First-principles data

crystal; space group; case; theory; remark; result
reaction Mo(PhMe)2* → Mo(PhMe)* + PhMe* on Mo(110) precovered with 1.1 PhMe per nm²; -; surface cell area 1.75 nm²; rev-vdW-DF2; "this method missed its lab check on clean surfaces' barriers; the barrier may be far too high, as the path may not begin at the reactant's lowest pose; the path may rise further; only an estimate, as no saddle converged"; activation barrier from the adsorbed reactant 1.10 eV
amorphous Ga-Zn-O with Ga:Zn = 1:1; -; O atom (neighbours Ga at 1.83 Å (which has 4 O), Zn at 1.97 Å (4 O), Zn at 2.07 Å (4 O), Zn at 2.31 Å (4 O)), no defects, quench #3; LAK ΔSCF on r²SCAN geometries; "not checked against measurements; a learned potential made the glass"; core-level O 1s binding-energy shift (relative to its element's mean in the defect-free film) -0.26 eV
aqueous conversion of [Co(C6H6O7)(H2O)3]⁺ (octahedral, singlet, ligand bound by 1 alcohol OH and 2 carboxyl O, protonated at carboxyl O and coordinated alcohol O) to [Co(C6H6O7)(H2O)3]⁺ (octahedral, singlet, ligand bound by 1 alcohol O and 2 carboxyl O, protonated at carboxyl O ×2); -; ligand, in any protonation state: citrate; ωB97M-V/SMD//B3LYP-D4 with no outer waters; "not checked against measurements; a species may have a lower form"; standard Gibbs energy change at 25 °C -4.8 kJ/mol
substitutional H on an O site (H_O) in amorphous InGaZnO₄ quenched at 270 K/ps; -; site-averaged value; DD-PBE0; "a learned potential made the glass; not checked against measurements; some of its traps are shallow in r2SCAN, and may ionise in a larger cell; leaves out sites that trap nothing; at some sites another trap is over 1 eV lower"; transition level below conduction band (+1/-1) -0.17 eV
zircon-type hafnium(IV) silicate; -; pair made of silicon on the hafnium site and a titanium substitutional on hafnium, charge -1, spin 1/2, about Cs symmetry, nucleus: Hf with 8 O at 2.13 to 2.33 Å, 3.47 Å from the atom with the most spin; HSE06; "hardly checked against measurements for such a metal; the isotropic part lacks core polarization"; "isotropic ¹⁷⁷Hf hyperfine coupling a 11.9 MHz; axial ¹⁷⁷Hf hyperfine coupling b (A∥ = a + 2b) 0.48 MHz"
clean Co(0001); -; recoil ejection of Co from the surface, θ_kick = 50° (outward normal = 0°), random open azimuth, outermost Co held to the surface by 9 Co-Co bonds, 0.63 nm² lateral cell, 0 K; r²SCAN molecular dynamics; not checked against measurements; "outward kinetic energy left to the Co once it has escaped (estimated after a recoil of 8.514 eV) 0.03 eV; outward kinetic energy left to the Co once it has escaped (estimated after a recoil of 10.42 eV) 1.42 eV; outward kinetic energy left to the Co once it has escaped (estimated after a recoil of 13.45 eV) 3.34 eV"
ordered Hf₀.₅Zr₀.₅O₂; Pc; pair made of a fluorine substitutional on oxygen and an yttrium substitutional on hafnium, polar orthorhombic phase, Hf and Zr in alternate (001) planes, charge +1, spin 1/2, on the O site with 2 Hf and 1 Zr at a mean 2.11 Å, about C1 symmetry, nucleus: Zr with 7 O at 2.05 to 2.24 Å, 2.17 Å from the atom with the most spin; HSE06; "a lower, rearranged state exists; the isotropic part is numerically unsure by about 3 MHz; the isotropic part lacks core polarization"; isotropic ⁹¹Zr hyperfine coupling a 11.8 MHz
4H-carborundum; -; pair made of a sulfur substitutional on carbon and a silicon vacancy, on a hexagonal C lattice site and a quasi-cubic Si lattice site, total spin moment 2 μB in the 0 charge state and 1 μB in the -1 charge state; HSE06 + one-dimensional multiphonon theory; "the spin is unsure; the carrier moves to other atoms on the way, and a lower barrier may exist; from an extrapolated curve; other routes probably dominate; such values missed their lab check badly, and real capture can be far faster"; "direct multiphonon capture cross-section at 300 K (hole capture at charge -1) 1.4e-23 cm²; direct multiphonon capture cross-section at 150 K (hole capture at charge -1) 2e-23 cm²; direct multiphonon capture cross-section at 450 K (hole capture at charge -1) 1.8e-23 cm²; direct multiphonon capture coefficient at 300 K (hole capture at charge -1) 1.2e-16 cm³/s; activation energy of the capture cross-section near 300 K (hole capture at charge -1) 0.00 eV"
hydroxylated (0001) slab of hexagonal La₂O₃ (OH coverage: 10.0 nm⁻²); -; "surface O atom (bonded to 2 La, and to Ta of the adsorbate; level with the adsorbate-free surface's top heavy atom) beside the adsorbed product of the step O-Ta(NMe2)4* + H2O → O-Ta(NMe2)3(OH)* + HNMe2 (earlier: Ta(NMe2)5 binds at O-H and loses NMe2 as HNMe2), coverage 0.83 × 10¹⁴ cm⁻²"; r²SCAN ΔSCF on r²SCAN+rVV10 geometries; "its lab check passed, but had no case like this; one of several forms of this termination; the surface is metastable, as it has a lower form; the product may have lower forms; a little less sure, as it converged slowly"; core-level O 1s binding energy (from the vacuum level of the adsorbate-free surface, calibrated to one measured line) 532.78 eV
Ti(CH₃)Cl₃ adspecies on the Al termination of Al₃Ti(110); -; -; rev-vdW-DF2; this method missed its lab check on binding energies; "harmonic free energy of adsorption at 10 Pa (200 °C) -0.77 eV; harmonic free energy of adsorption at 10 Pa (300 °C) -0.48 eV; harmonic free energy of adsorption at 10 Pa (400 °C) -0.19 eV"
the aqueous cleavage of the Si-Si bond of Si(SiH3)F2-SiH3 (a cluster model of silicon) by water; -; no further explicit waters, etchant at 1 mol/L, direct path with no adduct; LC-ωPBE-D3(BJ)/SMD//B3LYP-D4; this method missed its lab check; "Gibbs energy barrier at 25 °C (largest rise from the reactants or any minimum reached first) 152.8 kJ/mol; log10 of the Eyring rate per bond in s⁻¹ (25 °C, in pure water) -14.0"
reaction Hf(CH3)2(Cp)* → Hf(CH3)2* + (Cp)* on Hf/N-terminated HfN(100); -; -; harmonic transition-state theory on RPBE//rev-vdW-DF2; "a much lower path may exist; no saddle, and the path may rise further"; "log10 of the forward rate constant in s⁻¹ (200 °C) -7.4; log10 of the forward rate constant in s⁻¹ (300 °C) -3.7; log10 of the forward rate constant in s⁻¹ (400 °C) -1.1; log10 of the backward rate constant in s⁻¹ (300 °C, per site at unit coverages) 1.2"
reaction Rh(MeCp)(chd)(g) + 11/2 O3(g) → Rh(s) + C6H6(g) + 6 CO2(g) + 9/2 H2O(g); -; chd: 1,3-cyclohexadiene; CCSD(T) with measured sublimation enthalpies; -; reaction enthalpy at 298 K -45.37 eV
subsurface interstitial F under the Si-terminated hexagonal MoSi2(10-11) surface; -; 1.4 F atoms/nm², most stable site 2.15 to 4.3 Å deep; rev-vdW-DF2; "this method missed its lab check on pure metals; metastable, as a structure with a displaced host atom lies lower"; "absorption energy (F taken from gaseous HF minus ½ H2, negative if exothermic) 3.38 eV; energy relative to F on the surface 4.62 eV"
surface decomposition Al(CH₃)* → Al* + CH₃* on Ni₂Al₃(10-11) terminated by aluminum; -; -; harmonic transition-state theory on RPBE//rev-vdW-DF2; the barrier may be too low, as DFT didn't follow the whole path; "log10 of the forward rate constant in s⁻¹ (200 °C) 2.3; log10 of the forward rate constant in s⁻¹ (300 °C) 4.0; log10 of the forward rate constant in s⁻¹ (400 °C) 5.2; log10 of the backward rate constant in s⁻¹ (300 °C, per site at unit coverages) 3.5"
a-InGaZnO (In:Ga:Zn = 1:2:1); -; O atom (bonded to 2 Ga and 1 Zn at 1.84 to 2.33 Å), no defects, quench #7; r²SCAN with semicore states; "such values missed their lab check; a learned potential made the glass"; quadrupole coupling C_Q of ¹⁷O 5.08 MHz